DFT results

At the GGA-PBEsol level, Zr<sub>2</sub>RuN (P6<sub>3</sub>/mmc, no. 194) shows a density of states within about 0.2 eV of the Fermi level of 0.406 states/eV per atom, a shear modulus (Hill average) of 85.06 GPa, a Young's modulus (Hill average) of 224.2 GPa, an elastic constant C11 of 339.2 GPa, an elastic constant C12 of 115.8 GPa and an elastic constant C13 of 139.0 GPa.

According to r2SCAN meta-GGA, NiAs-type TiAs (P63/mmc) has a density of states within about 0.2 eV of the Fermi level of 0.763 states/eV per atom and a mean Fermi velocity of 3.138 10⁵ m/s.